Computed values

AM05 run on Cd3ZnBr8, sheet, on the lattice of Cd3ZnCl8 finished: electron affinity = 2.98 eV
GGA-PBE run on ordered Al0.625Ga0.375Te0.5Se0.5, 2D sheet, biaxially strained in plane by -1.6% (remark: doubtful) finished: electron affinity = 3.67 eV
r²SCAN run on Al2SeS, sheet finished: electron affinity = 3.87 eV
GGA-PBE run on ordered W0.5Mo0.5Te2, 2D sheet finished: electron affinity = 3.59 eV
RPBE run on Mo2S3Te, sheet (remark: doubtful) finished: electron affinity = 3.56 eV
rev-vdW-DF2 run on Ge2SeTe, sheet, +0.5% biaxial strain in its plane finished: electron affinity = 3.87 eV
HSE06@PBE run on MoSeTe, 2D sheet finished: electron affinity = 3.51 eV
LDA run on HfZrSnSe6, 2D sheet, biaxially strained in plane by +4.5% finished: electron affinity = 5.70 eV
GGA-PBEsol run on GaTe, 2D sheet, biaxially strained in plane by -1% finished: electron affinity = 3.79 eV
revPBE+SOC run on Sb2Se2Te, 2D sheet, biaxially strained in plane by +0.75% (remark: doubtful) finished: electron affinity = 4.80 eV
TPSS run on MnBi2Te4, 2D sheet finished: electron affinity = 3.99 eV
r²SCAN run on SnBiSbS4, 2D sheet (remark: doubtful) finished: electron affinity = 5.14 eV